Compound; Space group; Case; Functional; Electron work function [eV]
palladium indium boride (Pd8InB); P-31m; (2-1-11)-oriented surface; r2SCAN; 4.92
calcium palladium selenide (CaPd3Se4); Pm-3n; (100)-oriented surface; r2SCAN; 4.31